* bare (111) face of copper, reaction Hf(NMe2)4 → C8H23HfN4* + H* (by C-H scission; Hf(NMe2)4 = tetrakis(dimethylamido)hafnium) at a full inhibitor layer of butyltrihydroxysilane (bound by Si(nBu)(OH)3 → SiC4H11O3* + ½ H2; 5.4 per nm²), 1.48 nm² supercell, gas pressure 10 Pa: transition-state theory on optB88-vdW//r2SCAN+rVV10 (remark: not checked against measurements; a surface atom is drawn up, over an unknown barrier; from a constrained structure, not a true saddle; the reference layer relaxed to a lower form; with estimated vibrations) Arrhenius activation energy of the reaction from the adsorbed state at 250 °C 2.84 eV, common logarithm of the forward reaction rate coefficient (per second, from the adsorbed state) at 250 °C -17.4, lg of the reactive collision probability at the surface at 250 °C -30.7
* bare (111) face of platinum, reaction Ru(tmm)(CO)3 → Ru(tmm)(CO)2* + CO* (Ru(tmm)(CO)3 = tricarbonyl(trimethylenemethane)ruthenium) at a full inhibitor layer of 3-hexyne (bound by hexyne → C6H9* + ½ H2; 3.0 per nm²), less one molecule per cell,, lateral cell area: 1.67 nm²: optB88-vdW//r2SCAN+rVV10 (remark: not checked against measurements) reaction energy from the separated reactants to the adsorbed products -0.97 eV
* bare TiN(100), (1,3-cyclohexadiene)(p-cymene)ruthenium adsorbed on a full inhibitor layer of aniline (bound by aniline → C6H6N* + ½ H2; 4.5 per nm²), less one molecule per cell,, 1.78 nm² cell: r2SCAN+rVV10 (remark: its electronic state is in doubt) closest H···H contact between the adsorbed molecule and the inhibitor layer 2.14 Å, elevation of the precursor's Ru above the highest non-hydrogen atom of the undisturbed layer 2.2 Å, net Bader charge of the adsorbed molecule 0.00 e
* amorphous HfO₂ film surface with an areal OH density of 6.7/nm², reaction OctSH → C8H17S* + H* (by S-H scission; OctSH = 1-octanethiol), lateral cell area: 2.39 nm²: ωB97M-V//r2SCAN+rVV10 (remark: r2SCAN+rVV10 missed its lab check on barriers; one patch of a glass that a learned potential made) activation barrier from the adsorbed state 0.56 eV, TS energy relative to separated reactants -1.09 eV
* amorphous SiO₂ film surface with an areal OH density of 4.1/nm², reaction O-[C3H9Si]* + Co(iPr-amd)2 → O-Co(iPr-amd)* + [C3H9Si]iPr-amd (Co(iPr-amd)2 = bis(N,N'-diisopropylacetamidinato)cobalt) at a full inhibitor layer of (dimethylamino)trimethylsilane (bound by SiMe3(NMe2) + H* → SiC3H9* + C2H7N; 2.8 per nm²), lateral cell area: 1.45 nm²: ωB97M-V//r2SCAN+rVV10 (remark: not checked against measurements; a higher saddle may lie on the way; from a constrained structure, not a true saddle; one patch of a glass that a learned potential made; the slab has a lower form) TS energy relative to separated reactants 1.53 eV, activation barrier from the adsorbed state 2.49 eV
* bare (0001) face of ruthenium, reaction CCTBA → C12H9Co2O6* + H* (by C-H scission; CCTBA = dicobalt hexacarbonyl tert-butylacetylene) at a full inhibitor layer of aniline (bound by aniline → C6H6N* + ½ H2; 1.9 per nm²), less one molecule per cell,, lateral cell area: 1.57 nm²: optB88-vdW//r2SCAN+rVV10 (remark: not checked against measurements) TS energy relative to separated reactants -5.93 eV, activation barrier from the adsorbed state 0.12 eV, ΔE‡ shift of the TS level by the inhibitor (inhibited − uninhibited, best site on each) -0.36 eV, reaction energy from the separated reactants to the adsorbed products -6.62 eV
* amorphous MoO3 with 4.1 OH per nm² (a model of molybdenum's native oxide), reaction Ru(EtCp)2 → C14H17Ru* + H* (by C-H scission, and then H2O leaves to the gas; Ru(EtCp)2 = bis(ethylcyclopentadienyl)ruthenium) at a full inhibitor layer of butanethiol (bound by BuSH + OH* → C4H9S* + H2O; 4.1 per nm²), less one molecule per cell,, 1.46 nm² cell, gas at 10 Pa: transition-state theory on rev-vdW-DF2//r2SCAN+rVV10 (remark: not checked against measurements; one patch of a glass that a learned potential made; the product can fall back, so it assumes a further step that takes 1 s; with estimated vibrations) log10 of net reaction events per site per second at 150 °C, disregarding competing reactions -16.1, log10 of net reaction events per site per second at 250 °C, disregarding competing reactions -15.4, log10 of net reaction events per site per second at 350 °C, disregarding competing reactions -13.9
* bare (110) face of molybdenum, reaction [C4H9S]* + Ta(NtBu)(NMe2)3 → NMe2* + [C4H9S]Ta(NtBu)(NMe2)2 (Ta(NtBu)(NMe2)3 = (tert-butylimido)tris(dimethylamido)tantalum) at a full inhibitor layer of butanethiol (bound by BuSH → C4H9S* + ½ H2; 5.9 per nm²), less one molecule per cell,, lateral cell area: 1.54 nm²: r2SCAN+rVV10 (remark: not checked against measurements; a structure isn't fully relaxed; a surface atom is drawn up, over an unknown barrier; from a constrained structure, not a true saddle) TS energy relative to separated reactants 5.95 eV
* bare (0001) face of cobalt, reaction Mo(cht)(CO)3 → C10H7MoO3* + H* (by C-H scission; Mo(cht)(CO)3 = tricarbonyl(cycloheptatriene)molybdenum), lateral cell area: 0.84 nm²: RPBE//r2SCAN+rVV10 (remark: not checked against measurements; other bonds change too) reaction energy from the separated reactants to the adsorbed products 0.97 eV
* Si(110) covered by a monolayer of hydrogen (one atom bound to each uppermost Si), reaction Ru(dmbd)(CO)3 → Ru(dmbd)(CO)2* + CO (Ru(dmbd)(CO)3 = tricarbonyl(2,3-dimethylbutadiene)ruthenium), 1.25 nm² supercell, gas pressure 10 Pa: transition-state theory on HSE06-D3(BJ)//r2SCAN+rVV10 (remark: not checked against measurements) log10(k_des/s⁻¹) of the gaseous product at 250 °C 12.8
* amorphous Al2O3 with 7.2 OH per nm², reaction C8H11O3Si* + H* → C8H12O3Si at a full inhibitor layer of trimethoxy(phenyl)silane (bound by SiPh(OMe)3 + H* → SiC8H11O2* + CH4O; 1.8 per nm²), 1.11 nm² cell: transition-state theory on optB88-vdW//r2SCAN+rVV10 (remark: r2SCAN+rVV10 missed its lab check on layers' densities and losses; one patch of a glass that a learned potential made; the slab has a lower form) Arrhenius activation energy for the forward reaction (250 °C) 0.49 eV, base-10 logarithm of the forward rate constant in s⁻¹ at 250 °C 8.2, log10(k_rev/s⁻¹) at 250 °C 12.7, Arrhenius desorption energy E_des of the gaseous product, T = 250 °C 1.54 eV, log10(k_des/s⁻¹) of the gaseous product at 250 °C 5.3
* bare (110) face of tungsten, reaction Hf(MeCp)2Me2 → Hf(MeCp)Me2* + MeCp* (Hf(MeCp)2Me2 = dimethylbis(methylcyclopentadienyl)hafnium) at a full inhibitor layer of acetic acid (bound by AcOH → C2H3O2* + ½ H2; 7.4 per nm²), 1.48 nm² supercell, gas pressure 10 Pa: transition-state theory on r2SCAN+rVV10 (remark: not checked against measurements; a surface atom is drawn up, over an unknown barrier; from a constrained structure, not a true saddle; the inhibitors move aside, over an unknown barrier; with estimated vibrations) log10 of the prefactor of the reaction from the adsorbed state in s⁻¹ at 250 °C 11.3, common logarithm of the forward reaction rate coefficient (per second, from the adsorbed state) at 250 °C -80.1
* bare WC(0001), W termination, reaction Hf(NMe2)4 → C8H23HfN4* + H* (by C-H scission; Hf(NMe2)4 = tetrakis(dimethylamido)hafnium) at a full inhibitor layer of aniline (bound by aniline → C6H6N* + ½ H2; 3.4 per nm²), lateral cell area: 0.88 nm²: optB88-vdW//r2SCAN+rVV10 (remark: not checked against measurements; crowded by its periodic images; from a constrained structure, not a true saddle; the layer has a lower form) activation barrier from the adsorbed state 2.26 eV
* amorphous Si3N4 with 4.3 NH2 and 4.3 NH per nm², reaction N-H* + Hf(NMe2)4 → N-Hf(NMe2)3* + HNMe2 (Hf(NMe2)4 = tetrakis(dimethylamido)hafnium) at a full inhibitor layer of octylphosphonic acid (bound by OctPO3H2 + NH2* → PC8H18O3* + NH3; 4.3 per nm²), 1.16 nm² cell, gas at 10 Pa: transition-state theory on r2SCAN+rVV10 (remark: not checked against measurements; from a constrained structure, not a true saddle; its edge-sharing tetrahedra may be unusually reactive; one patch of a glass that a learned potential made; other bonds change too; the final products' energy is unknown; the slab has a lower form; with estimated vibrations) log10 of net reaction events per site per second at 150 °C, disregarding competing reactions -146.3, log10 of net reaction events per site per second at 250 °C, disregarding competing reactions -119.6, log10 of net reaction events per site per second at 350 °C, disregarding competing reactions -101.5
* bare TiC(100), reaction [C4H9S]* + Hf(NMe2)4 → NMe2* + [C4H9S]Hf(NMe2)3 (Hf(NMe2)4 = tetrakis(dimethylamido)hafnium) at a full inhibitor layer of butanethiol (bound by BuSH → C4H9S* + H*; 2.5 per nm²), less one molecule per cell,, 1.21 nm² cell, gas at 10 Pa: transition-state theory on rev-vdW-DF2//r2SCAN+rVV10 (remark: not checked against measurements; from a constrained structure, not a true saddle; with estimated vibrations) log10(k_rev/s⁻¹) at 250 °C 9.4, lg of the reactive collision probability at the surface at 250 °C -9.5
* bare cubic TaN(100), distorted, reaction Hf(NMe2)4 → Hf(NMe2)3* + NMe2* (Hf(NMe2)4 = tetrakis(dimethylamido)hafnium) at a full inhibitor layer of ethanol (bound by EtOH → C2H5O* + ½ H2; 7.8 per nm²), 1.54 nm² cell, gas at 10 Pa: transition-state theory on rev-vdW-DF2//r2SCAN+rVV10 (remark: not checked against measurements; a structure isn't fully relaxed; from a constrained structure, not a true saddle; its electronic state is in doubt; the ideal slab's distortion is peculiar to this cell; the inhibitors move aside, over an unknown barrier; with estimated vibrations) common logarithm of the forward reaction rate coefficient (per second, from the adsorbed state) at 250 °C -38.5
* wurtzite-type CoO(0001) surface with a bridging OH coverage of 5.7 nm⁻² (model of the native oxide of Co), reaction O-H* + MoO2Cl2 → O-MoO2Cl* + HCl at a full inhibitor layer of 3-hexyne (bound by hexyne + H* → C6H11*; 2.8 per nm²), less one molecule per cell,, lateral cell area: 1.40 nm²: optB88-vdW//r2SCAN+rVV10 (remark: not checked against measurements; other bonds change too; this method nearly closes the oxide's gap) reaction energy from the separated reactants to the adsorbed products -1.86 eV, reaction energy to the fully separated products, referenced to the separated reactants -1.81 eV
* pristine TiN(100) against an amorphous SiO₂ surface carrying 4.1 OH groups per nm², initial uptake of (cyclopentadienyl)tris(dimethylamido)zirconium with no inhibitor, precursor supplied at 10 Pa: transition-state theory on r2SCAN+rVV10 (no better than guessing on published processes) (remark: this method missed its lab check on sticking probabilities; first steps on ideal surfaces, not a film's selectivity; one patch of a glass that a learned potential made; the slab has a lower form; this approach missed its lab check on selectivity; uptake on SiO2 may be too high; uptake on TiN(100) may be too high) base-10 logarithm of the TiN(100)-to-SiO₂ uptake rate ratio at 150 °C 0.0, base-10 logarithm of the TiN(100)-to-SiO₂ uptake rate ratio at 250 °C 0.0, base-10 logarithm of the TiN(100)-to-SiO₂ uptake rate ratio at 350 °C -0.2
* disordered RuO₂ on Ru(0001) with an OH density of 3.8 nm⁻² (ruthenium native-oxide model), reaction C3H9OSi* + H2O → C3H10OSi + OH* at a full inhibitor layer of (dimethylamino)trimethylsilane (bound by SiMe3(NMe2) + H* → SiC3H9* + C2H7N; 2.5 per nm²), lateral cell area: 1.57 nm²: optB88-vdW//r2SCAN+rVV10 (remark: r2SCAN+rVV10 missed its lab check on layers' densities and losses; its electronic state is in doubt; one patch of a glass that a learned potential made) reaction energy to the fully separated products, referenced to the separated reactants 0.78 eV